Simulation summary

crystal; space group; system; functional; remark; result
hydroxylated α-Al2O3(0001) surface with 15.3 bridging OH groups per nm²; -; "surface O atom (bonded to H and 2 Al, and to Al of the adsorbate; donating 2 H bonds to O; 0.1 Å above the adsorbate-free surface's top heavy atom) beside the adsorbed product of the step O-AlMe(OiPr)* + O3 → O-AlMe(OCMe2-OOOH)* (earlier: AlMe2(OiPr) monomer binds at O-H and loses Me as CH4), coverage 0.73 per nm²"; r2SCAN on r2SCAN+rVV10 geometries; the product may have lower forms; "Bader charge of O (ground state) -1.55 e; Bader charge of O (with the core hole, counting its charge) -0.95 e"
oxidation by aqueous H2O2 of the Si–Si bond in silicon modeled as a Si(SiH3)2(OH)–SiH3 cluster; -; 4 further explicit waters, etchant at 1 mol/L, multistep oxidation; r2SCAN-D4/SMD//B3LYP-D4; "this method missed its lab check; the change with temperature is unreliable"; log10 of the Eyring rate per bond in s⁻¹ (80 °C, 1 mol/L of etchant) 2.0
a-Si2N2O slab carrying 1.7 NH2, 3.4 OH and 3.4 NH per nm² of surface; -; "etch step (*O)SiF3 + HF(g) → *OH + SiF4(g) (HF breaking the last Si-O back bond, with a neighbouring group of the surface as the proton's relay; once the site has reacted with 2 HF; the site also has a dative bond to *NH2), at the Si that starts bonded to F at 1.64, F at 1.64, F at 1.67, N at 1.74 and O at 1.77 Å, whose 1.77 Å bond breaks, 1.18 nm² cell"; HSE06-D3(BJ)//r2SCAN+rVV10; "not checked against measurements; one patch of a glass that a learned potential made; one site of one small amorphous model; the reference surface relaxed to a lower form; the surface is metastable, as it has a lower form"; "adsorption energy before reaction (negative if bound) -0.73 eV; reaction energy (from the separated reactants to the separated products, at the best site found) -0.32 eV"
β-Si3N4; P63/m; complex formed by boron at the silicon position and germanium at the silicon position, charge 0, spin 1/2, about Cs symmetry, nucleus: N with 1 B at 1.58 Å and 2 Si at 1.73 Å, 2.59 Å from the atom with the most spin, mean of 2 alike; DD-PBE0 on HSE06 geometries; -; "isotropic ¹⁴N hyperfine coupling a 3.25 MHz; axial ¹⁴N hyperfine coupling b (A∥ = a + 2b) 1.70 MHz; quadrupole coupling eQVzz/h of ¹⁴N -2.57 MHz; net spin on the atom (in its Voronoi cell) 0.027 electrons"
4H-SiC; -; complex formed by titanium at the silicon position and the fluorine interstitial, 4H polytype, charge +1, on the Si site with 4 C at 1.88 to 1.89 Å, atom: F with 1 C at 1.45 Å and 1 Ti at 1.86 Å, part of the defect; HSE06 ΔSCF on r2SCAN geometries; such values missed their lab check, which had only other elements; core-level F 1s binding-energy shift (relative to F on C's site at charge +1) -0.21 eV
water-induced Ti–O bond scission in aqueous Ti(OH)F2-OTi(OH)3 (a molecular model of TiO2); -; 3 further explicit waters, in pure water, hydrolysis; ωB97M-V/C-PCM//B3LYP-D4; "this method missed its lab check; the change with temperature is unreliable; the metal has fewer neighbors than in many solids, so may react far more easily than its film; the metal may hold too few waters; ωB97M-V's barriers on metals are below measured ones; forms with a further bridge, which can be much lower, were left out"; "log10 of the Eyring rate per bond in s⁻¹ (80 °C, in pure water) 3.7; log10 of the Eyring rate per bond in s⁻¹ (160 °C, in pure water) 5.2"
cubic SrTiO3; Pm-3m; gold at the strontium position; G0W0@r2SCAN + r2SCAN relaxation energies; "spin-orbit coupling matters here, and is left out; less sure for a partly filled d or f shell; the host's gap is unsure; not converged with the cell's size; not checked against measurements"; transition level above valence band (+3/+2) 0.25 eV
the reaction (CH3)2NNH2* → CH3N(CH2)NH2* + H* on Ru(0001) precovered with 2.0 CH2CHCHCH2 per nm²; -; 1.02 nm² cell; optB88-vdW//rev-vdW-DF2; the same calculation in rev-vdW-DF2 missed its lab check on clean surfaces' barriers; "activation barrier from the adsorbed reactant 0.70 eV; energy of the transition state less that on the clean surface, both relative to the gas 0.54 eV"
fluorinated rutile SnO2(110), with 4.7 terminal F and 4.7 bridging F per nm²; -; recoil ejection of F from the surface, kick along the outward normal to the F atom, which has 1 F-Sn bond to the surface and is outermost, 1.29 nm² cell at 0 K, one trajectory after a recoil of 4.687 eV; r2SCAN molecular dynamics; -; "magnetic moment within the F's atomic spheres (at 8.31 fs) 0.00 μB; magnetic moment within the F's atomic spheres (at 19.38 fs) 0.00 μB; magnetic moment within the F's atomic spheres (at 35.59 fs) 0.52 μB; magnetic moment within the F's atomic spheres (at 56.59 fs) 0.68 μB"
gaseous HfH(NMe2)3; -; name: tris(dimethylamido)hydridohafnium; binary-encounter-Bethe (BEB) theory on G0W0 levels//ωB97X-D3(BJ); not checked against measurements; "total electron-impact ionization cross section at 10 eV 0.910 Å²; total electron-impact ionization cross section at 12 eV 2.53 Å²; total electron-impact ionization cross section at 15 eV 5.72 Å²; total electron-impact ionization cross section at 20 eV 12.7 Å²; total electron-impact ionization cross section at 30 eV 22.5 Å²; total electron-impact ionization cross section at 50 eV 30.2 Å²"
gas-phase dissociative electron attachment e⁻ + LaCp2Br → LaCpBr⁻ + Cp; -; -; PBE0-D3(BJ)//ωB97X-D3(BJ); not checked against measurements; thermochemical threshold energy at 0 K 3.47 eV
amorphous oxide with a metal composition of In:Ga:Zn = 10:1:1; -; "O atom (of a hydroxyl; neighbours In at 2.19 Å (which has 6 O), In at 2.39 Å (6 O), In at 2.42 Å (6 O); H at 0.972 Å; 0.97 Å from the defect) at interstitial H (charge -1; as a hydroxyl; nearest metals In at 2.5 Å, In at 2.6 Å, In at 2.7 Å, In at 2.7 Å and In at 3.0 Å)"; LAK on r2SCAN geometries; "such values missed their lab check; a learned potential made the glass; it may ionize in a larger cell; metals trap two of the electrons, and in HSE06 such forms are almost never as stable as charge +1; includes a lasting rearrangement of the glass; the sign means little, as η is near 1"; "quadrupole coupling C_Q of ¹⁷O -6.35 MHz; field-gradient asymmetry η 0.83"